First-principles data

Calculations on molybdenum(III) oxide(1 0 -1) surface in No. 11 with DFT-r2SCAN yield a work function Φ of 4.13 eV. Calculations on the (11-20) surface of Bi3ZrIr4O14 in R-3m with DFT-r2SCAN yield a work function Φ of 4.56 eV. Calculations on the (131) surface of Mn3Co in Cmcm with DFT-r2SCAN yield a work function Φ of 3.84 eV. Calculations on the (111) surface of Co2HfGe in Fm-3m with DFT-r2SCAN yield a work function Φ of 4.79 eV. Calculations on Sc2Co2In(1 0 0) surface in No. 127 with DFT-r2SCAN yield a work function Φ of 3.37 eV. Calculations on the (105) surface of C11b NbSi2 in I4/mmm with DFT-r2SCAN yield a work function Φ of 4.35 eV. When NbSi2 (P6222) is measured, the work function is 4.34 eV. With DFT-r2SCAN, we obtain for the (01-12) surface of BaSrGe4 in P-3m1 a work function Φ of 3.54 eV. Calculations on Ti7Ni4SiB12(0 0 1) surface in No. 47 (treated as non-magnetic) with DFT-r2SCAN yield a work function Φ of 5.33 eV.